* MgAl2ZrO6 [P-3m1]: r²SCAN formation enthalpy -3.2 eV/atom
* Cr4Mn3Ru [Pmmm]: MS-PBEl formation enthalpy 0.2 eV/atom
* Mn2FePtPd2 [P4mm]: optB88-vdW (remark: not the ground state; doubtful: it includes the strain energy of another functional's geometry) formation enthalpy -0.1 eV/atom
* Pd6BiTe2 [I4mm]: PET-MAD-S 1.6 (machine-learned potential) formation enthalpy -0.3 eV/atom
* ZrW2Se8 [P-3m1]: r2SCAN+D3(BJ) formation enthalpy -0.3 eV/atom
* Mo4Co2CuNi [Pmm2]: r2SCAN+rVV10 (remark: doubtful: it includes the strain energy of another functional's geometry) formation enthalpy 0.2 eV/atom
* Ba2Zn2Pb [C2/c]: r²SCAN formation enthalpy -0.4 eV/atom
* Sr4MgZn3 [I4/mmm]: AM05 (remark: doubtful: it includes the strain energy of another functional's geometry) formation enthalpy 0.0 eV/atom